## triclinic Ga3AlIn2N6 [P1]
r2SCAN+D3(BJ) results
mean electron mass: 0.15 electron masses